Relaxed structures from a DFT study of interstitial O at the Ga core of the 90° Shockley partial in GaSb (F-43m)

They can include metastable forms and reference structures, such as a clean host or a free molecule. Learned potentials proposed many of the starting structures, and made any amorphous part.

The defect in the dipole's cell (Ga288OSb288, charge +2), relaxed in r2SCAN:
577
Lattice="21.2393 -21.3152 0.0118 23.7565 21.3152 -0.032 0 0 17.3492" pbc="T T T"
Ga 24.58 -17.291 0.014
Sb 16.971 -14.649 0.009
Sb 24.475 -14.638 0.006
Ga 19.477 -13.755 0.012
Ga 26.927 -13.678 0.008
Sb 11.888 -11.108 0.02
Sb 19.445 -11.095 0.009
Sb 26.909 -11.044 -0.001
Ga 21.95 -10.204 0.006
Sb 21.99 -7.545 0.004
Sb 29.428 -7.546 -0.006
Ga 31.923 -6.696 0.016
Ga 24.493 -6.644 0
Ga 9.408 -6.518 0.017
Sb 24.617 -3.986 -0.002
Sb 31.972 -4.047 0.012
Sb 9.424 -3.793 0.025
Ga 4.179 -3.09 0.017
Ga 27.127 -3.089 -0.009
Ga 1.275 0.461 0.002
Ga 15.516 0.497 -0.005
Sb 15.458 3.14 -0.01
Sb 22.852 3.108 -0.009
Sb 38.347 3.056 0.001
Sb 8.14 3.364 0.014
Ga 17.958 3.999 -0.009
Ga 25.38 4.022 -0.008
Ga 40.843 4.01 -0.013
Sb 18.049 6.644 0
Sb 33.096 6.599 0.02
Sb 25.508 6.682 -0.005
Ga 20.538 7.544 -0.007
Ga 35.627 7.511 -0.008
Ga 13.132 7.586 -0.01
Ga 28.034 7.569 -0.001
Sb 13.133 10.206 -0.007
Sb 20.572 10.195 -0.002
Sb 28.093 10.241 -0.004
Ga 15.619 11.055 0.028
Ga 23.062 11.103 -0.011
Ga 30.619 11.142 0.01
Sb 23.037 13.761 -0.014
Sb 30.639 13.834 -0.005
Ga 18.066 14.572 -0.017
Ga 25.532 14.66 -0.016
Sb 25.437 17.32 -0.025
Ga 20.415 18.178 -0.021
Sb 3.853 -0.424 0.061
Ga 8.567 0.776 0.118
Ga 33.07 3.906 0.066
Sb 15.594 13.687 0.067
Ga 34.475 -3.264 0.186
Sb 34.991 -0.685 0.692
Ga 11.699 0.658 1.478
Sb 37.63 -0.663 1.912
Sb 31.104 -0.496 2.119
Sb 23.73 -0.442 2.146
Ga 26.281 0.464 2.089
Ga 42.533 0.468 2.12
Sb 26.629 3.11 2.148
Sb 11.755 3.245 2.082
Sb 21.668 17.282 2.143
Ga 24.137 18.192 2.138
Sb 23.806 20.854 2.125
Sb 18.386 -18.199 2.173
Ga 20.87 -17.293 2.178
Sb 20.746 -14.642 2.175
Sb 28.149 -14.526 2.188
Ga 15.656 -13.812 2.18
Ga 23.233 -13.746 2.176
Sb 15.657 -11.127 2.178
Sb 23.197 -11.093 2.171
Sb 30.615 -11.037 2.167
Ga 33.129 -10.27 2.168
Ga 10.624 -10.18 2.19
Ga 18.178 -10.222 2.181
Ga 25.68 -10.181 2.175
Sb 33.121 -7.649 2.167
Sb 10.653 -7.479 2.189
Sb 18.223 -7.55 2.186
Sb 25.714 -7.533 2.169
Ga 13.218 -6.678 2.162
Ga 20.747 -6.661 2.175
Ga 28.21 -6.66 2.162
Sb 13.334 -4.022 2.166
Sb 20.876 -3.998 2.18
Sb 28.307 -4.007 2.161
Sb 5.514 -3.94 2.179
Ga 38.015 -3.276 2.162
Ga 30.804 -3.153 2.185
Ga 15.912 -3.125 2.165
Ga 23.401 -3.09 2.164
Ga 8.027 -2.962 2.203
Ga 18.889 0.434 2.201
Ga 5.113 0.488 2.243
Sb 4.556 3.12 2.183
Sb 19.131 3.086 2.167
Ga 36.931 3.85 2.163
Ga 21.635 4 2.159
Ga 29.202 3.968 2.156
Ga 14.254 4.051 2.15
Ga 6.935 4.175 2.198
Sb 29.292 6.643 2.158
Sb 36.883 6.558 2.154
Sb 14.327 6.687 2.157
Sb 21.758 6.653 2.163
Ga 16.823 7.527 2.166
Ga 31.838 7.499 2.201
Ga 24.26 7.566 2.16
Ga 9.38 7.667 2.152
Sb 16.848 10.166 2.184
Sb 24.312 10.225 2.16
Sb 31.871 10.196 2.176
Ga 19.326 11.07 2.166
Ga 26.821 11.125 2.158
Sb 19.297 13.719 2.164
Sb 26.815 13.791 2.152
Ga 21.772 14.628 2.154
Ga 29.328 14.703 2.156
Ga 35.598 -6.813 2.276
Sb 16.386 -0.489 2.254
Sb 34.284 3.006 2.287
Sb 35.571 -4.185 2.373
Sb 7.729 -0.289 2.396
Ga 33.551 0.441 2.606
Sb 12.432 -0.398 3.933
Sb 41.238 -0.474 4.223
Ga 29.87 0.447 4.241
Ga 38.661 0.445 4.19
Sb 22.107 -18.206 4.35
Sb 16.967 -14.661 4.344
Sb 24.463 -14.642 4.349
Ga 19.475 -13.766 4.342
Sb 19.448 -11.106 4.343
Ga 21.952 -10.212 4.34
Ga 29.374 -10.214 4.342
Sb 21.992 -7.554 4.338
Sb 29.382 -7.591 4.337
Ga 31.889 -6.841 4.335
Ga 24.491 -6.646 4.337
Sb 31.893 -4.228 4.328
Sb 24.612 -3.992 4.33
Ga 4.139 -3.112 4.332
Ga 27.118 -3.102 4.327
Ga 12.028 -3.019 4.272
Sb 3.762 -0.453 4.319
Sb 27.378 -0.449 4.302
Ga 14.985 0.43 4.307
Ga 1.249 0.461 4.308
Ga 22.529 0.456 4.349
Sb 15.403 3.077 4.3
Sb 22.849 3.104 4.328
Sb 38.317 3.087 4.314
Sb 8.152 3.269 4.345
Ga 17.903 3.971 4.326
Ga 25.381 4.007 4.318
Ga 40.839 3.996 4.303
Ga 10.599 4.175 4.299
Sb 18.018 6.625 4.337
Sb 25.506 6.669 4.323
Sb 10.632 6.787 4.285
Ga 20.512 7.524 4.327
Ga 35.625 7.493 4.333
Ga 13.127 7.584 4.329
Ga 28.032 7.557 4.322
Sb 13.124 10.21 4.335
Sb 20.56 10.176 4.328
Sb 28.085 10.229 4.323
Ga 23.048 11.087 4.327
Ga 30.608 11.131 4.333
Sb 23.022 13.744 4.322
Sb 30.619 13.82 4.323
Ga 18.063 14.587 4.341
Ga 25.515 14.639 4.316
Sb 25.408 17.296 4.305
Ga 20.421 18.191 4.305
Ga 24.568 -17.289 4.363
Ga 26.92 -13.708 4.369
Sb 11.884 -11.122 4.354
Sb 26.891 -11.076 4.35
Ga 14.408 -10.216 4.355
Sb 14.446 -7.536 4.36
Ga 16.979 -6.641 4.362
Ga 9.383 -6.527 4.357
Sb 39.228 -4.081 4.355
Sb 17.084 -3.969 4.392
Sb 9.392 -3.815 4.357
Ga 19.645 -3.1 4.355
Sb 19.976 -0.451 4.418
Sb 30.427 3.062 4.353
Sb 33.087 6.586 4.402
Ga 15.624 11.024 4.362
Sb 15.611 13.65 4.403
Ga 34.303 -3.288 4.539
Ga 33.052 3.89 4.463
Ga 8.767 0.715 4.727
Sb 33.812 -0.696 5.06
Ga 11.007 0.666 5.841
Sb 31.163 -0.668 6.254
Sb 37.68 -0.512 6.427
Ga 42.485 0.445 6.403
Sb 11.786 3.16 6.401
Sb 23.789 20.856 6.434
Sb 18.349 -18.219 6.509
Ga 20.838 -17.311 6.514
Sb 20.73 -14.658 6.515
Sb 28.166 -14.583 6.531
Ga 15.705 -13.766 6.52
Ga 23.217 -13.76 6.516
Sb 15.683 -11.099 6.519
Sb 23.186 -11.107 6.511
Sb 30.624 -11.076 6.5
Ga 33.122 -10.256 6.517
Ga 10.622 -10.189 6.52
Ga 18.199 -10.211 6.512
Ga 25.667 -10.193 6.514
Sb 25.7 -7.551 6.507
Sb 33.118 -7.629 6.526
Sb 10.633 -7.492 6.52
Sb 18.242 -7.549 6.514
Ga 20.761 -6.661 6.509
Ga 28.195 -6.697 6.511
Ga 13.166 -6.576 6.51
Sb 28.265 -4.058 6.502
Sb 5.424 -4.019 6.502
Sb 20.89 -4.003 6.51
Sb 13.206 -3.882 6.51
Ga 30.756 -3.268 6.477
Ga 37.977 -3.177 6.505
Ga 7.911 -3.066 6.504
Ga 23.41 -3.092 6.501
Ga 15.794 -3.02 6.548
Sb 23.727 -0.445 6.514
Ga 18.598 0.442 6.546
Ga 4.819 0.462 6.54
Ga 26.244 0.481 6.491
Sb 4.565 3.122 6.515
Sb 19.091 3.076 6.502
Sb 26.602 3.122 6.498
Ga 14.274 4.008 6.483
Ga 21.61 3.981 6.492
Ga 29.158 4.003 6.491
Ga 37.038 3.978 6.522
Ga 6.994 4.101 6.536
Sb 21.74 6.64 6.496
Sb 36.949 6.645 6.5
Sb 14.321 6.652 6.487
Sb 29.272 6.665 6.501
Ga 16.81 7.519 6.51
Ga 24.247 7.539 6.491
Ga 31.812 7.534 6.537
Ga 9.402 7.611 6.471
Sb 16.843 10.159 6.53
Sb 24.295 10.198 6.494
Sb 31.857 10.214 6.511
Ga 19.327 11.05 6.499
Ga 26.802 11.085 6.492
Sb 19.305 13.695 6.494
Sb 26.774 13.747 6.487
Ga 21.77 14.633 6.489
Ga 29.278 14.635 6.486
Sb 21.666 17.291 6.479
Ga 24.137 18.196 6.473
Ga 35.606 -6.807 6.577
Sb 35.58 -4.177 6.644
Sb 7.284 -0.452 6.569
Sb 34.518 3.054 6.631
Sb 15.958 -0.354 6.676
Ga 35.251 0.484 6.941
Sb 11.019 -0.417 8.304
Ga 30.152 0.454 8.532
Ga 11.709 -3.016 8.585
Sb 41.401 -0.476 8.622
Sb 27.569 -0.45 8.574
Ga 38.914 0.425 8.55
Ga 22.467 0.457 8.649
Sb 30.47 3.095 8.629
Ga 10.658 4.116 8.579
Sb 10.632 6.734 8.627
Sb 22.097 -18.21 8.684
Ga 24.561 -17.294 8.679
Sb 16.973 -14.665 8.686
Sb 24.471 -14.641 8.684
Ga 19.476 -13.765 8.685
Ga 26.931 -13.694 8.68
Sb 11.883 -11.107 8.694
Sb 19.45 -11.107 8.679
Sb 26.913 -11.057 8.68
Ga 14.402 -10.197 8.679
Ga 21.952 -10.211 8.678
Ga 29.409 -10.202 8.675
Sb 21.999 -7.554 8.673
Sb 29.432 -7.558 8.678
Sb 14.44 -7.51 8.663
Ga 31.927 -6.705 8.689
Ga 9.302 -6.649 8.687
Ga 16.981 -6.648 8.673
Ga 24.497 -6.641 8.673
Sb 31.978 -4.054 8.687
Sb 39.222 -4.109 8.65
Sb 9.216 -3.983 8.677
Sb 17.093 -3.983 8.666
Sb 24.628 -3.986 8.665
Ga 4.136 -3.127 8.681
Ga 19.643 -3.106 8.668
Ga 27.136 -3.086 8.663
Sb 3.699 -0.474 8.72
Sb 19.926 -0.454 8.663
Ga 1.177 0.447 8.687
Ga 8.544 0.455 8.677
Sb 38.343 3.048 8.677
Sb 8.245 3.126 8.652
Sb 22.826 3.099 8.666
Sb 15.471 3.194 8.687
Ga 33.072 3.907 8.738
Ga 17.957 4.029 8.674
Ga 25.359 4.007 8.665
Ga 40.839 3.996 8.663
Sb 33.095 6.6 8.694
Sb 18.047 6.666 8.679
Sb 25.486 6.662 8.668
Ga 28.012 7.539 8.672
Ga 35.627 7.512 8.666
Ga 13.123 7.561 8.651
Ga 20.534 7.55 8.669
Sb 13.125 10.185 8.659
Sb 20.567 10.197 8.673
Sb 28.057 10.201 8.669
Ga 15.612 11.043 8.698
Ga 23.054 11.095 8.663
Ga 30.576 11.08 8.683
Sb 15.592 13.678 8.739
Sb 30.553 13.749 8.665
Sb 23.02 13.75 8.66
Ga 18.065 14.567 8.656
Ga 25.511 14.638 8.657
Sb 25.401 17.295 8.65
Ga 20.419 18.174 8.654
Ga 34.479 -3.267 8.86
Ga 14.852 0.634 9.019
Sb 34.997 -0.687 9.367
Ga 12.579 0.632 10.159
Sb 37.635 -0.669 10.589
Sb 13.209 -3.819 10.736
Ga 26.304 0.468 10.737
Sb 11.878 3.169 10.7
Sb 28.17 -14.597 10.829
Ga 15.655 -13.821 10.848
Ga 23.227 -13.748 10.846
Sb 15.659 -11.137 10.836
Sb 23.197 -11.095 10.844
Sb 30.628 -11.104 10.838
Ga 33.126 -10.288 10.838
Ga 18.18 -10.233 10.843
Ga 25.677 -10.176 10.84
Sb 33.119 -7.664 10.841
Sb 18.232 -7.564 10.834
Sb 10.643 -7.477 10.85
Sb 25.716 -7.53 10.84
Ga 20.754 -6.673 10.835
Ga 28.212 -6.656 10.835
Ga 13.171 -6.528 10.795
Sb 20.892 -4.012 10.822
Sb 28.311 -4.004 10.834
Ga 38.016 -3.283 10.839
Ga 15.845 -3.056 10.82
Ga 23.411 -3.091 10.824
Sb 31.107 -0.497 10.789
Sb 23.764 -0.445 10.769
Ga 42.519 0.459 10.82
Sb 4.566 3.115 10.835
Sb 19.116 3.09 10.849
Sb 26.632 3.113 10.816
Ga 36.929 3.849 10.839
Ga 21.622 3.994 10.841
Ga 29.204 3.97 10.828
Ga 6.993 4.083 10.764
Ga 14.287 4.162 10.822
Sb 21.748 6.648 10.838
Sb 29.292 6.643 10.832
Sb 36.88 6.557 10.829
Sb 14.347 6.764 10.845
Ga 9.412 7.58 10.805
Ga 16.845 7.563 10.848
Ga 24.25 7.553 10.838
Sb 24.297 10.211 10.836
Sb 31.869 10.194 10.85
Ga 19.335 11.084 10.844
Ga 26.803 11.098 10.836
Sb 19.299 13.729 10.842
Sb 26.779 13.758 10.831
Ga 21.774 14.63 10.835
Ga 29.286 14.644 10.837
Sb 21.667 17.282 10.826
Ga 24.137 18.187 10.826
Sb 23.788 20.846 10.842
Sb 18.378 -18.208 10.854
Ga 20.859 -17.298 10.853
Sb 20.742 -14.647 10.851
Ga 10.626 -10.177 10.866
Ga 35.596 -6.822 10.95
Sb 5.434 -4.009 10.863
Ga 30.808 -3.154 10.857
Ga 7.95 -3.129 10.894
Sb 7.484 -0.471 10.884
Sb 16.301 -0.431 10.942
Ga 18.826 0.44 10.887
Ga 4.929 0.465 10.87
Ga 31.839 7.499 10.876
Sb 16.857 10.191 10.862
Sb 35.57 -4.192 11.049
Sb 34.283 3.007 10.962
Ga 33.553 0.441 11.28
Sb 12.272 -0.215 12.838
Sb 14.446 -7.521 12.948
Sb 41.23 -0.476 12.919
Ga 29.871 0.449 12.909
Ga 38.654 0.444 12.872
Ga 10.706 4.046 12.9
Sb 22.112 -18.206 13.02
Ga 24.573 -17.288 13.013
Sb 16.966 -14.663 13.015
Sb 24.464 -14.642 13.015
Ga 19.474 -13.767 13.015
Ga 26.923 -13.716 12.991
Sb 11.884 -11.117 13.028
Sb 19.447 -11.108 13.012
Sb 26.894 -11.081 13.001
Ga 14.406 -10.205 12.99
Ga 21.951 -10.213 13.011
Ga 29.38 -10.227 12.992
Sb 21.993 -7.555 13.007
Sb 29.383 -7.601 13.002
Ga 31.888 -6.845 13.007
Ga 16.99 -6.663 13
Ga 24.491 -6.644 13.006
Ga 9.391 -6.534 13.024
Sb 31.89 -4.23 13.002
Sb 39.226 -4.083 13.035
Sb 17.11 -4.001 12.975
Sb 24.615 -3.99 12.997
Sb 9.43 -3.822 13.021
Ga 4.148 -3.127 13.039
Ga 19.672 -3.119 12.991
Ga 27.119 -3.096 12.996
Ga 12.05 -2.887 12.953
Sb 3.778 -0.464 13.048
Sb 20.123 -0.481 12.978
Sb 27.379 -0.443 12.966
Ga 1.256 0.461 13.019
Ga 22.629 0.459 12.975
Sb 15.396 3.094 12.974
Sb 22.87 3.111 12.996
Sb 30.429 3.065 13.026
Sb 38.314 3.087 12.991
Sb 8.187 3.311 12.996
Ga 17.899 3.979 13.01
Ga 25.395 4.014 12.99
Ga 40.836 3.994 12.98
Sb 18.024 6.633 13.017
Sb 10.647 6.695 12.965
Sb 25.514 6.674 12.997
Ga 20.518 7.528 13.006
Ga 35.625 7.497 13.009
Ga 13.118 7.589 13.015
Ga 28.038 7.561 12.997
Sb 13.112 10.213 13.02
Sb 20.563 10.18 13.006
Sb 28.089 10.232 12.999
Ga 15.618 11.02 13.041
Ga 23.051 11.089 13.007
Ga 30.613 11.132 13.009
Sb 23.024 13.746 13.004
Sb 30.624 13.821 13
Ga 18.06 14.585 13.02
Ga 25.517 14.637 13.003
Sb 25.412 17.294 12.998
Ga 20.418 18.19 12.988
Ga 14.931 0.442 13.058
Ga 8.242 0.719 13.066
Ga 33.051 3.893 13.138
Sb 33.087 6.589 13.079
Sb 15.607 13.648 13.081
Ga 34.3 -3.29 13.214
Sb 33.805 -0.697 13.736
Sb 31.152 -0.668 14.929
Ga 13.216 -6.645 15.131
Sb 13.321 -3.976 15.073
Ga 30.749 -3.268 15.149
Sb 16.398 -0.455 15.087
Sb 37.668 -0.511 15.104
Ga 18.911 0.445 15.108
Ga 42.492 0.453 15.091
Ga 9.408 7.619 15.117
Sb 23.805 20.862 15.139
Sb 18.357 -18.211 15.185
Ga 20.849 -17.305 15.188
Sb 20.731 -14.652 15.189
Sb 28.157 -14.525 15.174
Ga 15.703 -13.759 15.184
Ga 23.22 -13.757 15.188
Sb 15.68 -11.092 15.168
Sb 23.185 -11.103 15.185
Sb 30.626 -11.069 15.157
Ga 10.629 -10.178 15.2
Ga 18.199 -10.214 15.18
Ga 25.668 -10.197 15.174
Ga 33.121 -10.244 15.2
Sb 18.242 -7.554 15.172
Sb 25.696 -7.552 15.177
Sb 33.116 -7.62 15.205
Sb 10.66 -7.475 15.19
Ga 20.761 -6.664 15.176
Ga 28.191 -6.696 15.173
Sb 28.257 -4.056 15.173
Sb 5.495 -3.977 15.201
Sb 20.897 -4.007 15.168
Ga 37.972 -3.175 15.181
Ga 8.023 -3.071 15.185
Ga 15.907 -3.098 15.163
Ga 23.418 -3.092 15.17
Sb 23.755 -0.445 15.18
Ga 4.98 0.484 15.197
Ga 26.262 0.484 15.164
Sb 4.568 3.129 15.17
Sb 19.14 3.095 15.162
Sb 26.612 3.127 15.172
Sb 11.76 3.301 15.195
Ga 14.294 4.037 15.153
Ga 21.646 4.004 15.165
Ga 29.165 4.008 15.167
Ga 37.036 3.98 15.198
Ga 6.956 4.176 15.178
Sb 36.948 6.647 15.174
Sb 14.327 6.678 15.177
Sb 21.764 6.658 15.171
Sb 29.279 6.672 15.177
Ga 16.822 7.529 15.189
Ga 31.817 7.542 15.215
Ga 24.269 7.559 15.168
Sb 16.847 10.167 15.21
Sb 24.315 10.217 15.172
Sb 31.866 10.226 15.188
Ga 19.332 11.055 15.175
Ga 26.823 11.11 15.171
Sb 19.309 13.699 15.173
Sb 26.808 13.775 15.169
Ga 21.773 14.638 15.169
Ga 29.321 14.67 15.172
Sb 21.67 17.295 15.16
Ga 24.142 18.202 15.16
Ga 35.605 -6.804 15.253
Sb 35.576 -4.175 15.32
Sb 7.559 -0.406 15.307
Sb 34.516 3.056 15.307
Ga 35.241 0.485 15.616
Ga 11.583 0.73 15.685
Sb 13.155 -0.695 17.155
Ga 38.906 0.431 17.222
Ga 30.14 0.451 17.214
Ga 14.416 -10.221 17.346
Ga 29.405 -10.187 17.333
Sb 14.46 -7.549 17.323
Ga 16.995 -6.674 17.346
Sb 39.22 -4.105 17.325
Sb 17.136 -4.012 17.335
Ga 12.113 -3.193 17.305
Ga 19.679 -3.113 17.341
Sb 20.012 -0.463 17.336
Sb 27.554 -0.45 17.265
Sb 41.389 -0.474 17.294
Ga 22.526 0.46 17.331
O 10.409 0.574 17.308
Sb 30.468 3.093 17.307
Ga 10.582 4.273 17.333
Sb 10.614 6.86 17.324
Sb 22.115 -18.204 17.354
